Computed values

Crystal & Case & Theory & Remark & Adsorption energy E_ads (negative = exothermic) [eV] \\
\hline
CF₂ adsorbed on GaN(101̄0) carrying a single NH₂ on every top-layer Ga and a single H on every top-layer N & non-dissociative adsorption, θ = 1.01 nm⁻² & HSE06-D3//r2SCAN+rVV10 & not checked against measurements; at best metastable, as a reacted form is lower in r2SCAN+rVV10 & -1.18 \\